DFT results

At the r²SCAN level, La4ScIn5 in P4/mmm shows a nearest neighbours (Sc–In) of 3.12 Å and a nearest neighbours (La–In) of 3.41 Å.

At the r2SCAN+rVV10 level, CsCdPbAs2 in C2/m shows a nearest neighbours (As–As) of 2.40 Å, a nearest neighbours (Cd–As) of 2.65 Å, a nearest neighbours (Pb–As) of 2.80 Å and a nearest neighbours (Cs–As) of 3.62 Å.

At the r²SCAN level, MgGa6Sn in Amm2 shows a nearest neighbours (Ga–Ga) of 2.70 Å, a nearest neighbours (Mg–Ga) of 2.88 Å and a nearest neighbours (Ga–Sn) of 2.90 Å.

According to r²SCAN, ZrAu6In in C2/m has a nearest neighbours (Au–Au) of 2.89 Å, a nearest neighbours (Zr–Au) of 2.91 Å and a nearest neighbours (Au–In) of 2.92 Å.

At the r²SCAN level, AuCu15Rh4 in P4/mmm, #123 shows a nearest neighbours (Cu–Cu) of 2.57 Å, a nearest neighbours (Rh–Cu) of 2.57 Å and a nearest neighbours (Cu–Au) of 2.59 Å.

At the r²SCAN level, Pd12GeBi3 in P4/mmm shows a nearest neighbours (Pd–Ge) of 2.72 Å, a nearest neighbours (Pd–Pd) of 2.72 Å and a nearest neighbours (Pd–Bi) of 2.88 Å.

At the r²SCAN level, Ni9Cu2Ga in P4/mmm shows a nearest neighbours (Ni–Cu) of 2.47 Å, a nearest neighbours (Ni–Ni) of 2.47 Å and a nearest neighbours (Ni–Ga) of 2.48 Å.

At the r²SCAN level, Ag3Ca2Ba3 in Cmcm, #63 shows a nearest neighbours (Ag–Ag) of 2.99 Å, a nearest neighbours (Ca–Ag) of 3.18 Å and a nearest neighbours (Ba–Ag) of 3.49 Å.

At the r2SCAN+rVV10 level, In2KRb3Br6 in C2/m, #12 shows a nearest neighbours (K–Br) of 3.27 Å, a nearest neighbours (In–Br) of 3.29 Å and a nearest neighbours (Rb–Br) of 3.38 Å.

According to r2SCAN+rVV10, PaOAt3 in C2/m has a nearest neighbours (Pa–O) of 2.22 Å and a nearest neighbours (Pa–At) of 3.00 Å.

According to r²SCAN, Am2NpO6 in P-3m1, #164 has a nearest neighbours (Np–O) of 2.21 Å and a nearest neighbours (Am–O) of 2.33 Å.

According to r²SCAN, Mg2ScLa9 in P4/mmm, #123 has a nearest neighbours (La–La) of 3.62 Å, a nearest neighbours (La–Sc) of 3.62 Å and a nearest neighbours (La–Mg) of 3.63 Å.

At the r2SCAN+rVV10 level, K3NpS4 in P2/c shows a nearest neighbours (Np–S) of 2.56 Å and a nearest neighbours (K–S) of 3.03 Å.

At the r2SCAN+U level, NpSr3O6 in R-3, #148 shows a nearest neighbours (Np–O) of 2.08 Å and a nearest neighbours (Sr–O) of 2.46 Å.

According to r2SCAN+rVV10, BaCaTe2 in R-3m has a nearest neighbours (Ca–Te) of 3.23 Å and a nearest neighbours (Ba–Te) of 3.46 Å.

At the r²SCAN level, Pt9PdY2 in P4/mmm, #123 shows a nearest neighbours (Pd–Pt) of 2.79 Å, a nearest neighbours (Pt–Pt) of 2.79 Å and a nearest neighbours (Y–Pt) of 2.86 Å.